Simulation summary

Within DFT (PBEsol), Nb2Al (I4/mcm) is found to have a ρλ along the c-axis of 10.41 10⁻¹⁶ Ω m².
Within r2SCAN meta-GGA, Al3PtY2 (R-3m) is found to have a ρλ along the c-axis of 13.17 10⁻¹⁶ Ω m².
PtAlSi (P4/nmm) was studied in r2SCAN meta-GGA, where its ρλ along the c-axis equals 15.73 10⁻¹⁶ Ω m².
AlLa3O (P4/mmm) was studied in r2SCAN meta-GGA, where its ρλ along the c-axis equals 19.72 10⁻¹⁶ Ω m².
AlGeLa (P6/mmm) (cell parameters taken from LaGaGe) was studied in r2SCAN meta-GGA, where its ρλ along the c-axis equals 32.57 10⁻¹⁶ Ω m².
Within DFT (PBEsol), CuGa4Ir (I422) is found to have a ρλ along the c-axis of 13.38 10⁻¹⁶ Ω m².
Within r2SCAN meta-GGA, GeIr2LaSi (I4mm) is found to have a ρλ along the c-axis of 11.38 10⁻¹⁶ Ω m².
Within DFT (PBEsol), Pd3Te2 (R32) is found to have a ρλ along the c-axis of 21.46 10⁻¹⁶ Ω m².